compound	system	functional	remark	result
amorphous In-Zn oxide (In:Zn = 5:1)	In atom (bonded to 6 O at 2.08 to 2.32 Å), defect-free, quenched sample 2	HSE06 on r2SCAN geometries	such values missed their lab check, which had only other elements; a learned potential made the glass	¹¹⁵In quadrupolar coupling constant C_Q -221 MHz
In-Ga-Zn oxide (amorphous, 4:2:3 metal atomic ratio)	In atom (bonded to 4 O; 3.37 Å from the defect) at an O vacancy (charge 0; the missing O was bonded to 2 In and 2 Zn; nearest metals In at 1.7 Å, In at 2.2 Å, Zn at 2.2 Å, Zn at 2.6 Å and In at 3.4 Å)	r²SCAN	such values missed their lab check, which had only other elements; a learned potential made the glass	¹¹⁵In quadrupolar coupling constant C_Q -326 MHz; EFG asymmetry parameter η 0.46
amorphous In-Ga oxide (In:Ga = 1:1)	In atom (bonded to 6 O; 3.05 Å from the defect) at interstitial H (charge -1; as a hydroxyl; nearest metals In at 2.4 Å, In at 2.5 Å, Ga at 2.8 Å, In at 2.9 Å and In at 3.0 Å)	r²SCAN	such values missed their lab check, which had only other elements; a learned potential made the glass; it may ionize in a larger cell; metals trap two of the electrons, and in HSE06 such forms are almost never as stable as charge +1; includes a lasting rearrangement of the glass	¹¹⁵In quadrupolar coupling constant C_Q -172 MHz; EFG asymmetry parameter η 0.73
amorphous-phase InGaZnO₄	In atom (bonded to 6 O; 3.75 Å from the defect) at an O vacancy holding one H (charge -1; as H on metal; the missing O was bonded to 3 In and 1 Ga; nearest metals In at 1.6 Å, In at 1.8 Å, In at 2.2 Å, Zn at 3.5 Å and Ga at 3.6 Å)	r²SCAN	such values missed their lab check, which had only other elements; a learned potential made the glass; metals trap two of the electrons, and in HSE06 such forms are almost never as stable as charge +1; the sign means little, as η is near 1	¹¹⁵In quadrupolar coupling constant C_Q 92 MHz; EFG asymmetry parameter η 0.94
amorphous indium-gallium oxide (1:2 In:Ga)	In atom (bonded to 6 O; 2.63 Å from the defect) at interstitial H (charge +1; as a hydroxyl; nearest metals Ga at 2.4 Å, Ga at 2.5 Å, In at 2.6 Å, In at 2.9 Å and In at 3.1 Å)	r²SCAN	such values missed their lab check, which had only other elements; a learned potential made the glass	¹¹⁵In quadrupolar coupling constant C_Q 209 MHz; EFG asymmetry parameter η 0.41
In-Ga-Zn oxide (amorphous, 3:1:1 metal atomic ratio)	In atom (bonded to 6 O at 2.06 to 2.40 Å), non-defective cell, melt-quench realization 3	r²SCAN	such values missed their lab check, which had only other elements; a learned potential made the glass	¹¹⁵In quadrupolar coupling constant C_Q -241 MHz; EFG asymmetry parameter η 0.67
amorphous indium-zinc oxide (1:2 In:Zn)	In atom (bonded to 5 O; 2.98 Å from the defect) at interstitial H (charge -1; as a hydroxyl; nearest metals Zn at 2.5 Å, Zn at 2.5 Å, Zn at 2.6 Å, Zn at 2.6 Å and In at 2.7 Å)	LAK on r2SCAN geometries	such values missed their lab check, which had only other elements; a learned potential made the glass; it may ionize in a larger cell; metals trap two of the electrons, and in HSE06 such forms are almost never as stable as charge +1; the sign means little, as η is near 1	¹¹⁵In quadrupolar coupling constant C_Q -189 MHz
amorphous In-Zn oxide (In:Zn = 2:1)	In atom (neighbours O at 2.02, 2.05, 2.09 and 2.13 Å; nearest metal In at 3.22 Å; 2.42 Å from the defect) at an O vacancy (charge +2; the missing O was bonded to 3 In; nearest metals In at 2.2 Å, In at 2.4 Å, In at 2.6 Å, In at 3.2 Å and Zn at 3.3 Å)	r²SCAN	such values missed their lab check, which had only other elements; a learned potential made the glass; the sign means little, as η is near 1	¹¹⁵In quadrupolar coupling constant C_Q 203 MHz; EFG asymmetry parameter η 0.98
In-Ga-Zn oxide (amorphous, 1:1:4 metal atomic ratio)	In atom (bonded to 4 O; to 5 O without the defect; 1.60 Å from the defect) at an O vacancy (charge +2; the missing O was bonded to 1 In and 3 Zn; nearest metals In at 1.6 Å, Zn at 2.5 Å, Zn at 2.5 Å, Zn at 2.7 Å and Ga at 3.0 Å)	LAK on r2SCAN geometries	such values missed their lab check, which had only other elements; a learned potential made the glass	¹¹⁵In quadrupolar coupling constant C_Q 240 MHz
In-Ga-Zn oxide (amorphous, 4:1:1 metal atomic ratio)	In atom (bonded to 6 O at 2.14 to 2.28 Å), non-defective cell, melt-quench realization 2	HSE06 on r2SCAN geometries	such values missed their lab check, which had only other elements; a learned potential made the glass	¹¹⁵In quadrupolar coupling constant C_Q -168 MHz
amorphous In-Zn oxide (In:Zn = 1:3)	In atom (bonded to 5 O; 3.64 Å from the defect) at interstitial H (charge -1; as a hydroxyl; nearest metals In at 2.3 Å, Zn at 2.4 Å, Zn at 2.6 Å, In at 2.7 Å and Zn at 2.7 Å)	LAK on r2SCAN geometries	such values missed their lab check, which had only other elements; a learned potential made the glass; it may ionize in a larger cell; metals trap two of the electrons, and in HSE06 such forms are almost never as stable as charge +1	¹¹⁵In quadrupolar coupling constant C_Q 178 MHz
In-Ga-Zn oxide (amorphous, 5:1:6 metal atomic ratio)	In atom (bonded to 5 O; 3.76 Å from the defect) at an O vacancy (charge 0; the missing O was bonded to 1 In and 3 Zn; nearest metals In at 1.5 Å, Zn at 1.5 Å, Zn at 2.4 Å, Zn at 2.9 Å and In at 3.5 Å)	LAK on r2SCAN geometries	such values missed their lab check, which had only other elements; a learned potential made the glass; it may ionize in a larger cell	¹¹⁵In quadrupolar coupling constant C_Q 76 MHz
In-Ga-Zn oxide (amorphous, 2:1:1 metal atomic ratio)	In atom (bonded to 6 O; 3.99 Å from the defect) at an O vacancy holding two H (charge +2; as one H on metal and a hydroxyl; the missing O was bonded to 2 In and 2 Zn; nearest metals Zn at 1.9 Å, In at 2.2 Å, In at 2.2 Å, Zn at 2.6 Å and Zn at 3.5 Å)	HSE06 on r2SCAN geometries	such values missed their lab check, which had only other elements; a learned potential made the glass	¹¹⁵In quadrupolar coupling constant C_Q 248 MHz
amorphous indium-gallium oxide (3:1 In:Ga)	In atom (bonded to 6 O at 2.10 to 2.51 Å), non-defective cell, melt-quench realization 4	LAK on r2SCAN geometries	such values missed their lab check, which had only other elements; a learned potential made the glass; the sign means little, as η is near 1	¹¹⁵In quadrupolar coupling constant C_Q -162 MHz
In-Ga-Zn oxide (amorphous, 1:3:2 metal atomic ratio)	In atom (bonded to 6 O; 3.13 Å from the defect) at interstitial H (charge +1; as a hydroxyl; nearest metals Ga at 2.4 Å, Zn at 2.6 Å, In at 2.6 Å, Ga at 2.7 Å and Zn at 2.9 Å)	r²SCAN	such values missed their lab check, which had only other elements; a learned potential made the glass	¹¹⁵In quadrupolar coupling constant C_Q -134 MHz; EFG asymmetry parameter η 0.61
amorphous-phase In₂O₃	In atom (bonded to 5 O at 2.09 to 2.28 Å), non-defective cell, melt-quench realization 1	r2SCAN with semicore states	such values missed their lab check, which had only other elements; a learned potential made the glass	¹¹⁵In quadrupolar coupling constant C_Q 302 MHz
In-Ga-Zn oxide (amorphous, 3:1:2 metal atomic ratio)	In atom (bonded to 5 O; 3.35 Å from the defect) at an O vacancy holding one H (charge +1; as H on metal; the missing O was bonded to 3 In; nearest metals In at 2.0 Å, In at 2.3 Å, In at 2.5 Å, Zn at 3.6 Å and In at 3.7 Å)	LAK on r2SCAN geometries	such values missed their lab check, which had only other elements; a learned potential made the glass	¹¹⁵In quadrupolar coupling constant C_Q 152 MHz
In-Ga-Zn oxide (amorphous, 1:1:2 metal atomic ratio)	In atom (bonded to 6 O; 3.74 Å from the defect) at an O vacancy holding two H (charge 0; as two H on metals; the missing O was bonded to 1 In, 1 Ga and 2 Zn; nearest metals In at 1.9 Å, Zn at 2.4 Å, Zn at 2.4 Å, Ga at 2.7 Å and Zn at 3.4 Å)	LAK on r2SCAN geometries	such values missed their lab check, which had only other elements; a learned potential made the glass; includes a lasting rearrangement of the glass	¹¹⁵In quadrupolar coupling constant C_Q 203 MHz
In-Ga-Zn oxide (amorphous, 10:1:1 metal atomic ratio)	In atom (bonded to 6 O at 2.07 to 2.58 Å), non-defective cell, melt-quench realization 3	HSE06 on r2SCAN geometries	such values missed their lab check, which had only other elements; a learned potential made the glass	¹¹⁵In quadrupolar coupling constant C_Q 199 MHz
amorphous indium-zinc oxide (1:1 In:Zn)	In atom (bonded to 6 O; 3.26 Å from the defect) at interstitial H (charge -1; as H on metal; nearest metals Zn at 1.7 Å, In at 1.8 Å, In at 3.1 Å, Zn at 3.1 Å and In at 3.3 Å)	LAK on r2SCAN geometries	such values missed their lab check, which had only other elements; a learned potential made the glass; usually not the lowest form at this charge; includes a lasting rearrangement of the glass	¹¹⁵In quadrupolar coupling constant C_Q -180 MHz
In-Ga-Zn oxide (amorphous, 2:1:2 metal atomic ratio)	In atom (bonded to 6 O; 3.20 Å from the defect) at an O vacancy holding one H (charge +1; as H on metal; the missing O was bonded to 2 Ga and 1 Zn; nearest metals Ga at 1.8 Å, Zn at 2.1 Å, Ga at 2.3 Å, Zn at 2.9 Å and In at 3.2 Å)	r²SCAN	such values missed their lab check, which had only other elements; a learned potential made the glass	¹¹⁵In quadrupolar coupling constant C_Q -267 MHz; EFG asymmetry parameter η 0.31
In-Ga-Zn oxide (amorphous, 5:1:3 metal atomic ratio)	In atom (bonded to 6 O at 2.08 to 2.54 Å), non-defective cell, melt-quench realization 3	r²SCAN	such values missed their lab check, which had only other elements; a learned potential made the glass	¹¹⁵In quadrupolar coupling constant C_Q 269 MHz; EFG asymmetry parameter η 0.55
In-Ga-Zn oxide (amorphous, 1:3:6 metal atomic ratio)	In atom (bonded to 5 O; 3.33 Å from the defect) (the lower in coupling of 2 such) at an O vacancy holding one H (charge -1; as H on metal; the missing O was bonded to 2 In, 1 Ga and 1 Zn; nearest metals In at 2.0 Å, Zn at 2.0 Å, Ga at 2.5 Å, In at 2.6 Å and Zn at 3.1 Å)	HSE06 on r2SCAN geometries	such values missed their lab check, which had only other elements; a learned potential made the glass; the structure isn't a minimum in HSE06; metals trap two of the electrons, and in HSE06 such forms are almost never as stable as charge +1; includes a lasting rearrangement of the glass; the sign means little, as η is near 1	¹¹⁵In quadrupolar coupling constant C_Q -222 MHz